Calculated properties

Q: What does vdW-DF-cx give for MnCo2Tl3 (P4/mmm) (remark: doubtful: it includes the strain energy of another functional's geometry)?
A: The formation energy is 0.67 eV per atom.